Within DD-RSH-CAM, Cu_{Ta} in B-tantalum pentoxide (space group C2/c, No. 15) (remark: less sure for a partly filled d or f shell; a charge may not be stable; this method missed its lab check) is found to have a transition level above valence band (+3/+2) of 1.37 eV and a transition level below conduction band (+3/+2) of 4.29 eV. A Zn atom (bonded to 4 O; 3.38 Å from the defect) at interstitial H (charge -1; as a hydroxyl; nearest metals Zn at 2.2 Å, In at 2.6 Å, Ga at 2.6 Å, In at 2.7 Å and In at 2.8 Å) in a-InGaZnO4 cooled at a rate of 3 × 10¹² K/s was studied in r²SCAN (remark: such values missed their lab check; a learned potential made the glass; metals trap two of the electrons, and in HSE06 such forms are almost never as stable as charge +1; includes a lasting rearrangement of the glass), where its quadrupole coupling C_Q of ⁶⁷Zn equals -20.1 MHz and its field-gradient asymmetry η equals 0.89. Mg_{Nb} in B-niobium pentoxide was studied in HSE (remark: a charge may not be stable; the host's gap is unsure), where its transition level above valence band (-1/-2) equals 1.29 eV, its transition level below conduction band (-1/-2) equals 2.88 eV, its transition level above valence band (-2/-3) equals 1.44 eV and its transition level below conduction band (-2/-3) equals 2.73 eV. Within ωB97M-V/SMD//B3LYP-D4, the Si(GeH3)(SiH3)(OH)-H + HO2⁻ reaction (Si-H oxidation in water, cluster model of SiGe) (3 further explicit waters, etchant at 1 mol/L, multistep oxidation) (remark: this method missed its lab check; the change with temperature is unreliable) is found to have a Gibbs energy barrier at 80 °C (largest rise from the reactants or any minimum reached first) of 64.9 kJ/mol and a log10 of the Eyring rate per bond in s⁻¹ (80 °C, 1 mol/L of etchant) of 3.3. Re_{Si} in beta-silicon nitride (net spin 1 μB at charge -2 and 0 μB at charge -3) was studied in HISS (remark: one charge is never the lowest (negative U); such values missed their lab check), where its emission width at 0 K (electron capture at charge -2) equals 0.47 eV and its emission width at 0 K (hole capture at charge -3) equals 0.51 eV. one C adatom on a bare (001)-oriented surface of the tetragonal W2N polymorph with the β-Mo2N crystal structure was studied in transition-state theory on r2SCAN+rVV10 with rev-vdW-DF2's prefactor (remark: this method missed its lab check on barriers; the adatom is metastable, as it's lower once it enters or rearranges the surface; the slab's magnetism may be an artefact; the surface is metastable, as it has a lower form), where its rate per path of hopping in the easiest direction (25 °C) equals 1.4e-08 s⁻¹, its rate per path of hopping in the easiest direction (100 °C) equals 0.00021 s⁻¹, its rate per path of hopping in the easiest direction (250 °C) equals 12 s⁻¹ and its rate per path of hopping in the easiest direction (400 °C) equals 5100 s⁻¹. The reaction MoF6 → MoF5* + F* at a full inhibitor layer of bis(dimethylamino)dimethylsilane (bound by SiMe2(NMe2)2 + H* → SiC4H12N* + C2H7N; 2.1 per nm²), less one molecule per cell, on amorphous SiO2 with 4.1 OH per nm² (1.45 nm² cell) was studied in r2SCAN+rVV10 (remark: one patch of a glass that a learned potential made; the reference layer relaxed to a lower form; the slab has a lower form), where its Bader charge of the reacting Si atom at the transition state equals 3.34 e, its Bader charge of the reacting O atom at the transition state equals -1.12 e, its Bader charge of the reacting Mo atom at the transition state equals 3.10 e and its Bader charge of the reacting F atom at the transition state equals -0.83 e. the transition state in the aqueous cleavage of the Si-H bond of Si(SiH3)3-H (a cluster model of silicon) by HF (3 further explicit waters, etchant at 1 mol/L, direct path with no adduct; at this point: Si-F forms, Si-H breaks and 4 H transfers) was studied in B3LYP-D4/C-PCM, where its Si-H distance (bond to the leaving group) equals 1.811 Å, its magnitude of the imaginary frequency equals 539 cm-1, its Si-F distance (forming bond) equals 1.768 Å and its angle between the forming bond and the bond to the leaving group equals 175 degrees. HCOOH* on W(110) was studied in detailed balance with unit sticking on rev-vdW-DF2 (remark: this method missed its lab check on binding energies), where its log10 of the desorption rate constant in s⁻¹ (200 °C) equals -0.8, its log10 of the desorption rate constant in s⁻¹ (300 °C) equals 2.4 and its log10 of the desorption rate constant in s⁻¹ (400 °C) equals 4.7. Within HISS, O_i in a-In-Ga-Zn-O (In:Ga:Zn = 2:1:3) (at a site where it rests at charge 0 as a peroxide ion, with O bonded to Ga at 1.91 Å, In at 2.38 Å, and O bonded to Zn at 2.01 Å, Zn at 2.02 Å, Zn at 2.15 Å, Fermi level at the conduction band minimum, against ½O2) (remark: a learned potential made the glass; not checked against measurements, and a related check on crystals missed; one site in one model) is found to have a formation energy (charge 0) of 0.75 eV. Within transition-state theory on r2SCAN+rVV10 (no better than guessing on published processes), the initial uptake of tetrakis(dimethylamido)hafnium after the inhibitor butanethiol (100 Pa; a layer with a one-molecule gap in each cell wherever it stays) on bare TiN(100) versus amorphous HfO2 with 6.7 OH per nm² (precursor at 10 Pa) (remark: this method missed its lab check on sticking probabilities; first steps on ideal surfaces, not a film's selectivity; one patch of a glass that a learned potential made; the limits are for a further step that takes 1 s or no time; this approach missed its lab check on selectivity; uptake on HfO2 is rough; uptake on TiN(100) may be too low) is found to have a lower limit of log10 of the uptake rate on TiN(100) over that on HfO2 (150 °C) of -43.7, a lower limit of log10 of the uptake rate on TiN(100) over that on HfO2 (250 °C) of -37.3, a upper limit of log10 of the uptake rate on TiN(100) over that on HfO2 (150 °C) of -41.8 and a upper limit of log10 of the uptake rate on TiN(100) over that on HfO2 (250 °C) of -35.8. Within GGA-PBEsol, wurtzite GaN:Hf with 12.5% cation-site substitution and 4.17% of cation sites vacant for charge compensation (stress-free, one quasi-random Ga40Hf6N48 cell) (remark: the same calculation in r2SCAN+rVV10 missed its lab check) is found to have an optical permittivity perpendicular to c of 6.07 and an optical permittivity along c of 6.28. an interstitial Cu in 42% H a-SiC:H (charge +1, Fermi level at mid-gap, mean over cells' lowest sites) was studied in HSE06 on r2SCAN geometries (remark: not checked against measurements; the glass is a bond-switching model), where its solution energy (against a free Cu atom) equals -0.87 eV. Within r2SCAN + transition-state theory, H_i in a-In-Ga-Zn-O (In:Ga:Zn = 3:1:2) (168-atom sample no. 4) (remark: a learned potential made the glass; the activation energy is too high, to judge by measurements) is found to have an activation energy of the defect's diffusivity (charge +1, 100 to 400 °C) of 1.09 eV and a log10 of the diffusivity's Arrhenius prefactor in cm²/s (charge +1, 100 to 400 °C) of -1.6. A H_{i}-C_{O} pair in alpha-alumina (space group R-3c, No. 167) (charge -1, atom: C with 1 H at 1.08 Å and 4 Al at 1.88 to 1.97 Å, part of the defect) was studied in r2SCAN ΔSCF (remark: such values missed their lab check; less sure, as charge may have moved towards the hole), where its core-level C 1s binding-energy shift (relative to C on Al's site at charge +1) equals -11.96 eV and its final-state (screening) part of the C 1s shift (relative to C on Al's site at charge +1) equals -0.30 eV. A Zn atom (bonded to 4 O; 3.97 Å from the defect) at an O vacancy (charge 0; the missing O was bonded to 4 Zn; nearest metals Zn at 1.5 Å, Zn at 1.6 Å, Zn at 2.3 Å, Zn at 2.4 Å and Zn at 3.6 Å) in amorphous Ga-Zn-O with Ga:Zn = 1:5 was studied in HSE06 on r2SCAN geometries (remark: such values missed their lab check; a learned potential made the glass), where its quadrupole coupling C_Q of ⁶⁷Zn equals 19.7 MHz.